Calculated properties

We ran r2SCAN + T-matrix on a substitutional vanadium dopant in Si (silicon) (-1 charge state with 2 unpaired e⁻) (remark: not checked against measurements; leaves out scattering by the defect's spin or reorientation) and found that its resonant phonon-scattering frequency is 3.1 THz.

We ran dielectric-dependent range-separated hybrid r2SCAN on C on S's site beside C on S's site in the same plane in free-standing monolayer 2H-MoS2 (remark: such values missed their lab check) and found that its transition level above valence band (+1/0) is 0.15 eV, its transition level below conduction band (+1/0) is 2.60 eV, its transition level relative to the vacuum level (+1/0) is -6.51 eV, its transition level above valence band (0/-1) is 1.69 eV, its transition level below conduction band (0/-1) is 1.06 eV and its transition level relative to the vacuum level (0/-1) is -4.97 eV.

When antipolar orthorhombic ZrO₂ (Pbca) with 3.12 cat.% Y, 3.12 cat.% Sc and charge-compensating oxygen vacancies (1.56% of O sites) (fully relaxed, single Zr₃₀YScO₆₃ SQS) is calculated with DFT (PBEsol) (remark: not checked against measurements), the energy relative to the polar Pca21 phase is -7.3 meV per formula unit.

We ran hybrid DFT (HSE06) on an O atom (bonded to 1 Al at 1.76 Å and 3 Hf at 1.98 to 2.77 Å; 2.2 Å from the defect's centre; 0.3 Å into the amorphous HfO2 from the interface) at an O vacancy (charge 0; 0.5 Å into the amorphous Al2O3 from the interface) in a stack of amorphous HfO2 on amorphous Al2O3 (remark: one small model of the interface) and found that its intrinsic-atomic-orbital (IAO) charge of O (ground state) is -0.81 e.

We ran DFT (r2SCAN) on the point defect Be_Si in 3C-silicon carbide (net charge -2 e) and found that its on-site force constant of Be (in any direction) is 10.3 eV/Å².

When the aqueous conversion of [Ca(HPO4)(H2O)7] (dodecahedral, singlet, ligand bound by 1 phosphoryl O, protonated at phosphoryl O) to [Ca(HPO4)(H2O)6] (pentagonal bipyramidal, singlet, ligand bound by 1 phosphoryl O, protonated at phosphoryl O) (balanced by liquid water; ligand, in any protonation state: phosphate) is calculated with PBE0-D3(BJ)/SMD//B3LYP-D4 with no outer waters (remark: not checked against measurements), the standard Gibbs energy change at 25 °C is -8.7 kJ/mol.

We ran RPBE ΔSCF on r2SCAN+rVV10 geometries on a surface Mo atom (bonded to 10 Mo, and to N of the adsorbate; 0.1 Å above the adsorbate-free surface's top heavy atom) beside the adsorbed product of the step NH3 → NH2* + H* (NH3 dissociates at a bond to H) on bare Mo(110) (coverage 0.89 per nm²) (remark: the product may have lower forms) and found that its core-level Mo 3d5/2 binding energy (from the Fermi level, calibrated to one measured line) is 227.80 eV and its core-level Mo 3d5/2 binding-energy shift (relative to the substrate's own line) is -0.09 eV.

When an O atom (bonded to 2 In and 1 Ga; 3.88 Å from the defect) at an O vacancy (charge 0; the missing O was bonded to 1 In, 1 Ga and 2 Zn; nearest metals Ga at 1.6 Å, In at 1.7 Å, Zn at 2.4 Å, Zn at 2.5 Å and Zn at 3.5 Å) in a-In–Ga–Zn–O with cation ratio In:Ga:Zn = 4:1:1 is calculated with LAK on r2SCAN geometries (remark: such values missed their lab check; a learned potential made the glass), the quadrupole coupling C_Q of ¹⁷O is 4.57 MHz.

When SiHI₂ on the Si-terminated (021) facet of TiSi₂ in the C49 structure (axis convention a < c < b) is calculated with optB88-vdW//rev-vdW-DF2 (remark: the same calculation in rev-vdW-DF2 missed its lab check; the surface itself rearranges; some starts fell apart, so it may be short-lived), the formation energy (against HI(g), SiH4(g) and H2(g)) is -2.65 eV.

When rutile-type osmium dioxide (r²SCAN geometry) is calculated with PBEsol + Boltzmann transport with a constant mean free path (remark: the same calculation in r2SCAN missed its lab check), the apparent carrier density from the size of the mean Hall coefficient at 295 K is 2.22 ×10²² cm⁻³ and the Hall mobility at 295 K per nm of mean free path is 1.85 cm²/(V s).

We ran HSE06 (partly with r2SCAN force constants) + T-matrix and Boltzmann transport on the point defect Sb_Al in corundum (aluminum oxide) (neutral charge state, defect density 1×10²⁰ cm⁻³) (remark: the same calculation in r2SCAN missed its lab check) and found that its mean phonon-defect scattering rate (2 THz) is 2.5 ns⁻¹, its mean phonon-defect scattering rate (3 THz) is 34 ns⁻¹, its mean phonon-defect scattering rate (4 THz) is 460 ns⁻¹, its mean phonon-defect scattering rate (6 THz) is 130 ns⁻¹, its mean phonon-defect scattering rate (8 THz) is 150 ns⁻¹ and its mean phonon-defect scattering rate (12 THz) is 200 ns⁻¹.

We ran ωB97M-V//ωB97X-D3(BJ) on the gas-phase dissociation TiCpF3⁻ → TiF3⁻ + Cp (remark: not checked against measurements) and found that its dissociation energy at 0 K is 3.30 eV.

When a surface Ir atom (bonded to 9 Ir, and to I of the adsorbate; level with the adsorbate-free surface's top heavy atom; one of 6 alike) beside reacted TiI4 (split into I2Ti (on Ir) and 2 × I (on Ir)) on clean Ir(111) (adsorption density 0.98 nm⁻²) is calculated with r2SCAN on r2SCAN+rVV10 geometries (remark: other products may be lower), the Bader charge of Ir (ground state) is -0.05 e, the Bader charge of Ir (with the core hole, counting its charge) is -0.20 e and the range of the initial-state Ir 4f7/2 shifts over the like atoms (highest less lowest) is 0.10 eV.

We ran DFT (r2SCAN) on an O atom (bonded to 3 Ga; 3.30 Å from the defect) at interstitial H (charge +1; as a hydroxyl; nearest metals Ga at 2.5 Å, Ga at 2.7 Å, Ga at 2.8 Å, Ga at 2.8 Å and Ga at 2.8 Å) in Ga₂O₃ (amorphous) (remark: not checked against measurements; a learned potential made the glass; without the cell's charged background, about 0.2 eV higher per unit of positive charge; with the core hole its sign may differ) and found that its initial-state O 1s binding-energy shift (relative to its element's mean in the defect-free film) is -0.88 eV and its initial-state O 1s binding-energy shift (relative to the same atom without the defect) is 0.12 eV.

We ran DFT (LDA) on polar orthorhombic (Pca21) HfO₂ with Cd on 9.38% of the cation sites and compensating vacancies on 4.69% of the O sites (fully relaxed, one Hf₂₉Cd₃O₆₁ SQS, uniform shift-across (SA) switching path through Pbcm, O passing through the cation planes) (remark: not checked against measurements; includes an atom's hop to another site) and found that its switching barrier is 166.2 meV per formula unit, its energy of the reversed state relative to the start, with the dopants left in place is 24.8 meV per formula unit and its spontaneous polarization (half the charge switched along c) is 69.6 μC/cm².

We ran DFT (r2SCAN) on an In atom (with a share of the trapped electrons; neighbours O at 2.10, 2.25 and 2.25 Å; nearest metal Zn at 2.67 Å; 2.65 Å from the defect) at interstitial H (charge -1; as a hydroxyl; nearest metals Zn at 2.5 Å, In at 2.5 Å, In at 2.5 Å, In at 2.7 Å and Zn at 2.9 Å) in a-In–Ga–Zn–O with cation ratio In:Ga:Zn = 4:2:3 (remark: not checked against measurements; a learned potential made the glass; it may ionize in a larger cell; metals trap two of the electrons, and in HSE06 such forms are almost never as stable as charge +1; without the cell's charged background, about 0.2 eV higher per unit of positive charge; with the core hole its sign may differ) and found that its initial-state In 1s binding-energy shift (relative to its element's mean in the defect-free film) is 0.27 eV and its initial-state In 1s binding-energy shift (relative to the same atom without the defect) is 0.08 eV.